tetragonal YFeSi (yttrium iron silicide) (P4/nmm, No. 129) by AM05 → density of states within about 0.2 eV of the Fermi level 0.968 states/eV per atom
orthorhombic Zr-Co-Sn compound Zr2Co2Sn (Cmmm, No. 65), (100) face, 7.7 Å slab by DFT (PBEsol) → density of states within about 0.2 eV of the Fermi level 0.782 states/eV per atom
rhombohedral La-Ir compound La8Ir3 (R-3, No. 148), (0001) face, 12.2 Å slab by mTASK → density of states within about 0.2 eV of the Fermi level 0.961 states/eV per atom
La5P4Sb (C2/m), (100) surface, 18.6 Å film by DFT (PBEsol) → density of states within about 0.2 eV of the Fermi level 0.248 states/eV per atom
trigonal Ni-Ga-Al compound Ni2Ga2Al (P-3m1, No. 164), (11-20) face, 6.0 Å slab by TASK → density of states within about 0.2 eV of the Fermi level 0.409 states/eV per atom
hexagonal In-Sn compound InSn (P-6m2, No. 187), (11-20) face, 19.4 Å slab by optPBE-vdW (remark: doubtful) → density of states within about 0.2 eV of the Fermi level 0.610 states/eV per atom
hexagonal La-Ru-In compound La3RuIn (P63/mmc, No. 194), (10-10) face, 6.5 Å slab by r2SCAN meta-GGA → density of states within about 0.2 eV of the Fermi level 0.990 states/eV per atom
rhombohedral Sc-Pt-Ni-Au compound Sc4PtNi2Au (R-3m, No. 166), (10-10) face, 6.6 Å slab by r2SCAN meta-GGA → density of states within about 0.2 eV of the Fermi level 0.708 states/eV per atom
Ru4RhAl5 (P4/mmm), (110) surface, 8.4 Å film by r2SCAN meta-GGA → density of states within about 0.2 eV of the Fermi level 0.723 states/eV per atom
Sc2Ta3C4 (C2/m), (001) surface, 20.6 Å film by DFT (PBEsol) → density of states within about 0.2 eV of the Fermi level 0.330 states/eV per atom
tetragonal W-Rh-Pt compound WRh4Pt4 (I4/mmm, No. 139), (110) face, 11.5 Å slab by rMS-RPBEl → density of states within about 0.2 eV of the Fermi level 0.975 states/eV per atom
orthorhombic Ni-In compound NiIn2 (Fddd, No. 70), (010) face, 4.7 Å slab by r2SCAN meta-GGA → density of states within about 0.2 eV of the Fermi level 0.666 states/eV per atom
tetragonal Ti-Fe compound Ti4Fe (I4/m, No. 87) by rev-vdW-DF2 → density of states within about 0.2 eV of the Fermi level 1.343 states/eV per atom
rhombohedral Ru-Ir-Ni-Al compound RuIrNi2Al4 (R-3m, No. 166), (11-20) face, 10.4 Å slab by SOGGA (remark: doubtful) → density of states within about 0.2 eV of the Fermi level 0.452 states/eV per atom
Ag2In3 (P4/mbm), (100) surface, 7.5 Å film by mBEEF (remark: doubtful) → density of states within about 0.2 eV of the Fermi level 0.382 states/eV per atom
tetragonal Zr-Pd-Al compound Zr3Pd2Al (P4/mmm, No. 123), (101) face, 11.7 Å slab by HSE06 hybrid DFT → density of states within about 0.2 eV of the Fermi level 0.592 states/eV per atom
tetragonal Fe-Ir compound Fe7Ir (I4/mmm, No. 139), (100) face, 4.0 Å slab by DFT (PBEsol) → density of states within about 0.2 eV of the Fermi level 1.163 states/eV per atom, spin polarisation near the Fermi level -26.18 %, largest spin moment on one atom 2.797 μB
cubic Ti6CSb2 (Fm-3m, No. 225) by HSE06 hybrid DFT → density of states within about 0.2 eV of the Fermi level 0.734 states/eV per atom
trigonal Hf2Ta2CN3 (P-3m1, No. 164) by r2SCAN+D3(BJ) → density of states within about 0.2 eV of the Fermi level 0.300 states/eV per atom
CuNb2O6 (copper niobium oxide), (100)-oriented film, slab thickness of about 11 Å, indexed in the ordered cell, O atoms nearest the surface replaced with Se by HSE06 hybrid DFT → density of states within about 0.2 eV of the Fermi level 0.099 states/eV per atom, spin polarisation near the Fermi level -14.47 %, largest spin moment on one atom 0.756 μB
Yb-Pd-Zn compound YbPdZn, (001)-oriented film, roughly 8 Å in thickness, outermost Yb sites occupied by La by HSE06 hybrid DFT → density of states within about 0.2 eV of the Fermi level 0.484 states/eV per atom
hexagonal Sr-Zn-Ga compound Sr2Zn6Ga3 (P-62m, No. 189), (10-10) face, 6.7 Å slab by HSE06 hybrid DFT (remark: doubtful) → density of states within about 0.2 eV of the Fermi level 0.423 states/eV per atom
tetragonal V-Pt compound VPt4 (I4/m, No. 87), (100) face, 9.2 Å slab by DFT (PBEsol) → density of states within about 0.2 eV of the Fermi level 0.904 states/eV per atom
Pd2Ni (I4/mmm), (001) surface, 21.8 Å film by WC → density of states within about 0.2 eV of the Fermi level 1.492 states/eV per atom, spin polarisation near the Fermi level -66.82 %, largest spin moment on one atom 0.897 μB
tetragonal La-Ir-Sn compound LaIrSn3 (I4mm, No. 107), (100) face, 9.5 Å slab by DFT (PBEsol) (remark: doubtful) → density of states within about 0.2 eV of the Fermi level 0.465 states/eV per atom
tetragonal Ti-Mo-Co compound Ti3Mo2Co (P4/mmm, No. 123), (101) face, 11.6 Å slab by optB88-vdW → density of states within about 0.2 eV of the Fermi level 1.222 states/eV per atom, largest spin moment on one atom 0.013 μB
tetragonal Mg-Sc-Zn compound MgSc2Zn (P4mm, No. 99), (110) face, 11.1 Å slab by r2SCAN-L → density of states within about 0.2 eV of the Fermi level 1.159 states/eV per atom
monoclinic PdTa2Te6 (palladium tantalum telluride) (C2/m, No. 12) by rev-vdW-DF2 → density of states within about 0.2 eV of the Fermi level 0.283 states/eV per atom
hexagonal CaNbB4 (calcium niobium boride) (P6/mmm, No. 191) by SOGGA → density of states within about 0.2 eV of the Fermi level 0.312 states/eV per atom
orthorhombic Ni-Al compound Ni5Al (Pmmn, No. 59), (010) face, 11.1 Å slab by HSEsol → density of states within about 0.2 eV of the Fermi level 0.263 states/eV per atom, spin polarisation near the Fermi level -30.45 %, largest spin moment on one atom 0.826 μB
tetragonal Ti-Ni compound Ti3Ni2 (P4/mmm, No. 123), (110) face, 8.4 Å slab by AM05 → density of states within about 0.2 eV of the Fermi level 1.078 states/eV per atom
hexagonal Cu-In compound Cu5In (P-62m, No. 189), (10-10) face, 4.0 Å slab by HSE06 hybrid DFT → density of states within about 0.2 eV of the Fermi level 0.281 states/eV per atom